First-principles data

Compound & Space group & Case & Theory & Remark & Result \\
\hline
CoMnAs$_2$ & Pmn2$_1$ & at a pressure of 16 GPa & MACE-MPA-0 (machine-learned potential) & - & volume per atom 12.7 A^3/atom \\
TiTa & P3m1 & - & PET-MAD-S 1.6 (machine-learned potential) & - & ΔH$_f$ 0.13 eV/atom \\
HfGe$_2$SiO$_8$ & P3 & - & SevenNet-l3i5 (machine-learned potential) & without LO-TO splitting & top zone-centre optical mode 1093 cm^-1 \\
Pb$_2$HfSnO$_6$ & R3m & - & PBEsol+U & doubtful & direction-averaged hole mass m$_h$ (harmonic mean) 1.764 m_e \\
TaNb$_3$CB$_3$ & R3m & - & GGA-PBE & - & volume per atom 12.0 A^3/atom \\
Pb$_2$SnTiO$_6$ & P4/mmm & - & GGA-PBE & doubtful: it includes the strain energy of another functional's geometry & ΔH$_f$ -1.74 eV/atom \\
wurtzite AlP & P63mc & - & SevenNet-0 (machine-learned potential) & - & Voigt–Reuss–Hill shear modulus 31.83 GPa; Young's modulus (Voigt–Reuss–Hill average) 85.00 GPa; c$_{11}$ 129.2 GPa; c$_{12}$ 69.49 GPa; c$_{13}$ 57.01 GPa; c$_{33}$ 149.7 GPa \\
Mn$_2$Co$_2$N & Cmmm & +1.5% uniaxial strain parallel to [100] & GGA-PBE & - & a-axis lattice constant 5.823 Å; b-axis length 6.446 Å; unit-cell edge length c 2.802 Å; crystal density 7.635 g/cm³; average distance from each atom to its closest neighbor 1.914 Å; shortest N–neighbor distance in the first coordination shell 1.878 Å \\